Computed values

When calcium yttrium thorium selenide (CaY2Th4Se12) in P-31m is calculated with r2SCAN+rVV10, the energy of formation is -2.00 eV per atom.
We ran r2SCAN+rVV10 on platinum ruthenium telluride (PtRuTe4) in P2_1/c and found that its energy of formation is -0.31 eV per atom.
We ran r²SCAN on Y2Hf3 in Pbcm and found that its energy of formation is 0.04 eV per atom.
We ran r²SCAN on TiTa2W5In intermetallic in P4/nmm and found that its energy of formation is -0.09 eV per atom.